DFT results

| formula | space group | system | functional | remark | result |
|---|---|---|---|---|---|
| ScInTeS5 | P1, triclinic | - | HSE06 | doubtful | reciprocal of the direction-averaged inverse hole effective mass 1.603 m0 |
| RuB | P-6m2 | - | PET-OMat-S (machine-learned potential) | - | volume per atom 10 Å³ per atom |
| Li2AcBSe2S2 | Fmm2 | - | PBEsol+SOC | doubtful: it includes the strain energy of another functional's geometry | E_f -1.3 eV per atom |
| AlBNP | P3m1, trigonal | -1.5% equibiaxial strain in (0001) | r2SCAN | - | volume per atom 11 Å³ per atom |